DFT results

K3SeS2 (space group P-62m, hexagonal), share: 32 | PBE0 with 32% exact exchange | Eg (PBE0, α = 32%): 3.14 eV